Crystal	Symmetry	Case	Method	Result
In5GaAs3Sb3	Pm	-	PBEsol	mean bond length at the As site for 4-fold coordination 2.645 angstrom
Ti2Ag	I4/mmm	-	PBE	volume 17 Å³ per atom
LiCuPb (11-20) surface	P6_3/mmc	thickness t = 9.3 Å	PBE	work function φ 4.1 eV
InGa2Al2As5 (11-20) surface	R3m	thickness t = 8.1 Å	PBEsol	CBM depth below vacuum 4.1 eV